First-principles data

We ran ωB97M-V//r2SCAN+rVV10 on MeNH2 adsorbed on amorphous Al2O3 with 7.2 OH per nm² (associative (non-dissociative) adsorption at 0.90 nm⁻²) (remark: not checked against measurements; one small patch, and a learned potential made the glass; the surface is metastable, as it has a lower form) and found that its adsorption energy, defined as E(adsorbate/surface) − E(surface) − E(free adsorbate) is -1.45 eV.